Calculated properties

Crystal & Case & Theory & Remark & Result \\
\hline
supported Rh_5 cluster on bare NiAl(110) & lowest-energy 3D or upright configuration & r²SCAN+rVV10 & - & minimum Rh-Rh interatomic distance in the cluster 2.47 Å; minimum distance to surface Al atoms 2.38 Å; total Bader charge of the cluster -2.71 e; sum of the Hirshfeld spin moments of the cluster atoms 4.9 μ_B; adhesion energy from a single-point free-cluster reference at the supported geometry (positive if bound) 11.82 eV \\
B$_{2}$H$_{6}$(ads) on clean Ni(111) & coverage 1.20 per nm², reacted: split into B2H5 (on Ni) and H (on Ni), 2 B-H bonds opened & vdW-DF2 & the same calculation in r2SCAN+rVV10 missed its lab check; other products may be lower & reactive adsorption energy E$_{ads}$ vs. gas-phase adsorbate (more negative = stronger binding) -0.74 eV \\
GaAs (F-43m) with Si on 3.7% of the As sites (8.1×10²⁰ cm⁻³) & periodic array of neutral dopants, at the undoped r2SCAN lattice, no spin-orbit coupling & LAK on r²SCAN geometries & not checked against measurements & p/N$_{A}$ 1 \\
H loss from adsorbed SiH$_{2}$Cl$_{2}$ to give SiHCl$_{2}$* and H* on the Ni/Si termination of NiSi(111) in the presence of preadsorbed Si (2.6 atoms nm⁻²) & lateral cell area: 1.16 nm² & r²SCAN+rVV10//rev-vdW-DF2 & not checked against measurements & energy of reaction with all species adsorbed separately -0.83 eV \\
CHNC* → CH* + CN* on Si-terminated IrSi(011) (lattice parameters b < a < c) & - & harmonic transition-state theory on optB88-vdW//rev-vdW-DF2 & the same calculation in rev-vdW-DF2 missed its lab check on barriers & log10 of the rate constant of the forward reaction in s⁻¹ at 200 °C 1.9; log10 of the rate constant of the forward reaction in s⁻¹ at 300 °C 3.8; log10 of the rate constant of the forward reaction in s⁻¹ at 400 °C 5.2; log10(k$_{rev}$/s⁻¹) at 300 °C, per site at unit coverages 6.9 \\
bare W(110) & reaction Hf(OtBu)4 → C16H35HfO4* + H* (by C-H scission; Hf(OtBu)4 = tetrakis(tert-butoxo)hafnium) at a full inhibitor layer of (dimethylamino)trimethylsilane (bound by SiMe3(NMe2) → SiC5H14N* + ½ H2; 2.0 per nm²), less one molecule per cell,, 1.48 nm² cell, gas at 10 Pa & transition-state theory on optB88-vdW//r²SCAN+rVV10 & not checked against measurements; with estimated vibrations & Arrhenius activation energy of the reaction from the adsorbed state at 250 °C 0.51 eV; log10[k(250 °C)/s⁻¹] for the adsorbed precursor state reacting 4.8; common logarithm of the rate coefficient for the reverse process (per second) at 250 °C 5.0; log10 of the reactive uptake coefficient at 250 °C -1.4 \\
H-free a-SiO_xC_y with 9 at.% C (cell composition Si$_{42}$C$_{10}$O$_{64}$) & reaction Si-C + H2 → Si-H + H-C of one molecule with one Si-C bond, averaged over 3 representative bonds & r²SCAN on r²SCAN+rVV10 geometries & barely checked against measurements; the glass is a bond-switching model; probably about 0.2 eV too low, to judge by coupled cluster on molecules & energy of the activated complex relative to the free gas and the bare glass 3.17 eV; activation energy relative to the molecule's lowest-energy state next to the bond 2.55 eV \\
SiH3(NMe2) adsorbed on bare bixbyite In2O3(111) & undissociated, 0.56 molecules/nm² & RPBE-D3//r²SCAN+rVV10 & not checked against measurements; partly dissociated, with a bond stretched by over 18%; at best metastable, as a reacted form is lower in r2SCAN+rVV10 & adsorption energy (negative if bound) -0.96 eV \\